First-principles data

compound & space group & system & theory & result \\
\hline
Ti2TaW2Mo4 & C2/m & (100) surface, 12.7 Å film & DFT (r2SCAN) & work function Φ 4.2 eV \\
BaFeS$_2$O$_8$ & P-3 & neutral $\mathrm{Fe_{i}}$, 36-atom simulation cell, with respect to the elemental phases & DFT (r2SCAN) & formation energy E$_f$ 2.6 eV \\